Calculated properties

r2SCAN gives LiCoAs (space group P4/nmm) a net spin moment of 0.00 μB/atom.